DFT results

Task: estimate the hybrid DFT (HSE06) result for sulfur diffusion along Si¹⁺-O-Si⁴⁺ in model C of the Si(110)/SiO<sub>2</sub> interface (across path 10, Si-O-Si bond angle 135°).
Answer: defect formation energy E<sub>form</sub>, taking the atom in crystalline silicon as the reference 0.9 eV, energy after the jump minus energy before 0.270 eV and hopping barrier 0.87 eV

Task: estimate the r2SCAN (VASP, on a learned potential's structure) result for silicon diffusion via Si¹⁺-Si¹⁺-O at the -0.1% strained SiO<sub>2</sub>/Si(110) interface (model A, entry 61, Si-Si bond length 2.31 Å, Si-O-Si bond angle 150°).
Answer: defect formation energy E<sub>form</sub>, taking the atom in crystalline silicon as the reference 4.42 eV and energy after the jump minus energy before -2.19 eV